First-principles data

formula & symmetry & functional & formation energy from the elements [eV per atom] \\
\hline
Cu2Hf3Ge3 & Cmcm & r²SCAN+rVV10 & -0.58 \\
TmIrO4 & P21/c & r2SCAN & -2.16 \\
RhMg2 & I4/mmm & r2SCAN & -0.44 \\
Zr2MoN2 & P4/nmm & r2SCAN & -1.56 \\